Formula & Symmetry & Method & Result \\
\hline
magnesium thioaluminate & P-42m & r2SCAN meta-GGA & ρ_calc 2.244 g/cm^3; mean nearest-neighbor separation 2.296 Å; lattice parameter along the a axis 5.178 Å; c lattice constant 5.700 Å; average distance from S to its 3 nearest neighbors 2.328 Å \\
SrSn3Se4 & Cmmm & GGA-PBEsol & bulk modulus B 53 GPa \\